Simulation summary

With r²SCAN, we obtain for CuZn2AlSe4 (I-42m) (at 300 K) a cubic forces at classical thermal displacements percent of harmonic of 21, a four phonon percent of heat carrying phonons scattering of 14 and a tunnelling percent of conductivity of 2. Calculations on AgCuAl2Se4 (I-42m) (at 300 K) with r²SCAN yield a cubic forces at classical thermal displacements percent of harmonic of 22, a four phonon percent of heat carrying phonons scattering of 22 and a tunnelling percent of conductivity of 5. Calculations on ZnMnIrO6 (P-31c) (at 600 K) with r2SCAN+U yield a cubic forces at classical thermal displacements percent of harmonic of 19, a four phonon percent of heat carrying phonons scattering of 13 and a tunnelling percent of conductivity of 10. With r²SCAN, we obtain for Yb2O2(CN2) (P-3m1) (at 300 K) a cubic forces at classical thermal displacements percent of harmonic of 16, a four phonon percent of heat carrying phonons scattering of 13 and a tunnelling percent of conductivity of 3. Calculations on IrSb2 (P2_1/c) (at 600 K) with r²SCAN yield a cubic forces at classical thermal displacements percent of harmonic of 18, a four phonon percent of heat carrying phonons scattering of 6 and a tunnelling percent of conductivity of 1. With r²SCAN, we obtain for Tm2Ru2O7 (Fd-3m) (at 300 K) a cubic forces at classical thermal displacements percent of harmonic of 14, a four phonon percent of heat carrying phonons scattering of 8 and a tunnelling percent of conductivity of 11. With r2SCAN+U, we obtain for CaNiGe2O6 (C2/c) (at 300 K) a cubic forces at classical thermal displacements percent of harmonic of 15, a four phonon percent of heat carrying phonons scattering of 7 and a tunnelling percent of conductivity of 9. Calculations on Ti3Rh5 (Pbam) (at 600 K) with r²SCAN yield a cubic forces at classical thermal displacements percent of harmonic of 20, a four phonon percent of heat carrying phonons scattering of 10 and a tunnelling percent of conductivity of 15. With r²SCAN, we obtain for Sr2YbSbO6 (P21/c) (at 600 K) a cubic forces at classical thermal displacements percent of harmonic of 20, a four phonon percent of heat carrying phonons scattering of 16 and a tunnelling percent of conductivity of 27. Calculations on CaCuMg14O16 (Pmmm) (at 300 K) with r²SCAN yield a cubic forces at classical thermal displacements percent of harmonic of 12 and a four phonon percent of heat carrying phonons scattering of 5. With r2SCAN+U, we obtain for Mg2MnO4 (P4_122) (at 600 K) a cubic forces at classical thermal displacements percent of harmonic of 20, a four phonon percent of heat carrying phonons scattering of 5 and a tunnelling percent of conductivity of 9. Calculations on K2NiO2 (I4/mmm) (at 300 K) with r2SCAN+U yield a cubic forces at classical thermal displacements percent of harmonic of 27, a four phonon percent of heat carrying phonons scattering of 19 and a tunnelling percent of conductivity of 5. With r²SCAN, we obtain for phi-Mn3Al10 (at 300 K) a cubic forces at classical thermal displacements percent of harmonic of 15, a four phonon percent of heat carrying phonons scattering of 6 and a tunnelling percent of conductivity of 6. With r²SCAN, we obtain for BaGaPO (P3m1) (at 600 K) a cubic forces at classical thermal displacements percent of harmonic of 27, a four phonon percent of heat carrying phonons scattering of 16 and a tunnelling percent of conductivity of 6. Calculations on NaLiSe (Pnma) (at 300 K) with r²SCAN yield a cubic forces at classical thermal displacements percent of harmonic of 23, a four phonon percent of heat carrying phonons scattering of 16 and a tunnelling percent of conductivity of 6. Calculations on BaCo2(PO4)2 (R-3) (at 600 K) with r2SCAN+U yield a cubic forces at classical thermal displacements percent of harmonic of 20, a four phonon percent of heat carrying phonons scattering of 17 and a tunnelling percent of conductivity of 20.